Simulation summary

Compound	Symmetry	Case	Functional	Remark	Result
Mg₃SnSe₂Te₂	Pmmm, No. 47	+2.25% strain applied along the [001] axis	DFT (PBEsol)	-	density of states within about 0.2 eV of the Fermi level 0.070 states/eV per atom; energy relative to the unstrained cell 3.010 meV/atom; uniaxial stress, positive in tension 1.725 GPa
AgGeN	P6₃mc, No. 186	-	DFT (PBEsol)	-	density of states within about 0.2 eV of the Fermi level 0.021 states/eV per atom
In₂AlNSb₂	I4̄m2, No. 119	-	DFT (PBEsol)	-	density of states within about 0.2 eV of the Fermi level 0.343 states/eV per atom
MnCoPtCu	Pmmm, No. 47	-	revPBE	-	density of states within about 0.2 eV of the Fermi level 0.971 states/eV per atom; spin polarisation near the Fermi level -5.58 %; largest spin moment on one atom 3.292 μB
SrCd	Pm-3m	-	DFT-LDA	-	density of states within about 0.2 eV of the Fermi level 0.723 states/eV per atom; mean Fermi velocity 5.601 10⁵ m/s
A15 Nb₃Ga	-	-	DFT-LDA	doubtful: the average over energy may be far from the value at the Fermi level itself, and can even change the other way	density of states within about 0.2 eV of the Fermi level 1.573 states/eV per atom
HMnO₂	Cmcm, No. 63	-	DFT (PBEsol)	-	density of states within about 0.2 eV of the Fermi level 0.370 states/eV per atom; spin polarisation near the Fermi level 97.74 %; largest spin moment on one atom 3.724 μB
Au₂InSb	P4/mmm, No. 123	-	DFT (PBEsol)	doubtful	density of states within about 0.2 eV of the Fermi level 0.375 states/eV per atom
HfNbN₂	P6̄m2, No. 187	-1% strain applied along the [112̄0] axis	DFT (PBE)	-	density of states within about 0.2 eV of the Fermi level 0.339 states/eV per atom; mean Fermi velocity 4.566 10⁵ m/s; energy relative to the unstrained cell 1.623 meV/atom; uniaxial stress, positive in tension -4.587 GPa
CuNi	P6̄m2, No. 187	at 7.5 gigapascals	DFT (PBE)	doubtful	density of states within about 0.2 eV of the Fermi level 0.830 states/eV per atom; spin polarisation near the Fermi level -13.87 %; largest spin moment on one atom 0.118 μB
palladium silicide	P6̄2m, No. 189	at 2.5 gigapascals	DFT (PBEsol)	-	density of states within about 0.2 eV of the Fermi level 0.221 states/eV per atom
Ba₄BiSb	I4mm, No. 107	(001) plane strained biaxially by -2%	TPSS	doubtful	density of states within about 0.2 eV of the Fermi level 0.662 states/eV per atom
orthorhombic iridium monosilicide	-	-	DFT (r2SCAN)	-	density of states within about 0.2 eV of the Fermi level 0.356 states/eV per atom
TaNbTe₄	P6̄m2, No. 187	(0001) plane strained biaxially by -2%	DFT-LDA	-	density of states within about 0.2 eV of the Fermi level 1.024 states/eV per atom
ZrTa3Si4	Pm	-	DFT-LDA	-	density of states within about 0.2 eV of the Fermi level 0.478 states/eV per atom
MnPtGa	P6₃/mmc, No. 194	(0001) plane strained biaxially by -2.4%	DFT-LDA	-	density of states within about 0.2 eV of the Fermi level 0.534 states/eV per atom; spin polarisation near the Fermi level -39.12 %; largest spin moment on one atom 2.903 μB; energy relative to the unstrained cell 22.52 meV/atom; mean in-plane stress, positive in tension -11.62 GPa